Computed values

Calculations on Ca₃PdPt₆B₂ (space group #166) with r²SCAN (remark: metallic, and in good metals electrons carry most of the heat) yield a ratio of bulk to shear moduli (K/G) of 2.22, a vl of 4.45 km/s, a sound velocity vT (shear mode) of 2.36 km/s, a mean acoustic wave velocity of 2.64 km/s, a θD of 308 K and a theoretical minimum κL of 0.79 W m⁻¹ K⁻¹. Calculations on Sc₃Cu₂Ga₇ (space group #166) with r²SCAN yield a dNN(Cu–Ga) of 2.47 Å, a dNN(Ga–Ga) of 2.55 Å, a dNN(Sc–Cu) of 3.03 Å and a dNN(Sc–Ga) of 3.03 Å. With r²SCAN, we obtain for Ni₅Ir₄Si₄ (space group #87) a DOS at the Fermi level (SOC included) of 0.59 per eV per atom and an E_coh with spin-orbit coupling of 5.58 eV/atom. With r²SCAN, we obtain for ScHf4In (space group Cmmm) a net magnetization of 0.08 μB/atom.